Calculated properties

When the recoil ejection of SiI from the surface of slab of Si(100)-(2×1) with each dimer atom capped by one H and 0.8 caps per nm² subsequently exchanged for I (single 33.0 eV recoil event, entire SiI fragment knocked perpendicularly away from the surface, initially held by 3 Si–Si bonds with its Si atom 2.29 Å lower than the highest atom, lateral cell area 1.18 nm², 0 K) is calculated with r²SCAN molecular dynamics, the max. SiI restoring force is 4.56 eV/Å, the upward displacement of the SiI at maximum restoring force is 1.14 Å, the angle of departure from the surface normal as the recoiling SiI comes clear is 4 degrees, the parallel kinetic energy E∥ of SiI on clearing the surface is 0.08 eV, the internal (rotational + vibrational) kinetic energy of the ejected SiI as it comes clear is 0.46 eV and the lattice kinetic energy as the departing SiI clears the slab is 0.61 eV.